Calculated properties

Compound	Space group	System	Functional	Result
Y2Rh	No. 225	-	TM	mean density of states in a window of roughly ±0.2 eV centred on EF 0.981 states/eV per atom; mean carrier speed at the Fermi energy 4.101 10⁵ m/s
TaS2	No. 166	+4.5% shear strain between [11-20] and [1-100]	r2SCAN+D3(BJ)	calculated band gap 0.00 eV
Sr2LaNbO6	No. 87	-	HSE06	enthalpy of formation -3.13 eV per atom
Ba2CoAgC	No. 123	-	r2SCAN	mean density of states in a window of roughly ±0.2 eV centred on EF 0.546 states/eV per atom
Ta2ZrCN2	Pm	-	MACE-MPA-0 (machine-learned potential)	maximum phonon frequency at Γ (simulation cell) 544.0 cm^-1
TiZr2Al	I4/mmm	-	optB88-vdW	atomic volume 19.8 Å^3/atom
Mg4ZnO5	No. 71	-1% biaxial strain in the (010) plane	r2SCAN	d_max from O to its first coordination shell 2.121 Å; strain perpendicular to the (010) plane 0.733 %
InGa2Sb3	No. 44	-	PBEsol	lattice constant a 4.417 Å; cell length b 13.25 Å; lattice parameter c 6.251 Å; mass density 5.624 g/cm3; average nearest-neighbor distance ⟨dNN⟩ 2.673 Å